Computed values

When Mg7Sn [P-6m2] is calculated with PET-OMAD-S (machine-learned potential), the cell volume per atom is 22 Å3/atom.
When In₄PAsSb₂ [P3m1] (-2.25% equibiaxial strain in (0001), other strain components zero) is calculated with MACE-MPA-0+D3(BJ) (machine-learned potential), the strain-induced change in total energy is 12.13 meV atom⁻¹ and the average in-plane stress (tensile positive) is -2.943 GPa.
We ran PW91 on Y₃NbO₇ [Cmmm] and found that its computed smallest direct gap is 2.670 eV.
When W2MoO9 [P-3m1] is calculated with GGA-PBEsol, the lattice parameter along the a axis is 5.378 Å, the c lattice constant is 6.584 Å, the density ρ is 6.119 g/cm^3, the average nearest-neighbor distance ⟨dNN⟩ is 1.899 Å, the minimum distance from O to its nearest neighbors is 1.895 Å and the longest O bond length in the first coordination shell is 1.904 Å.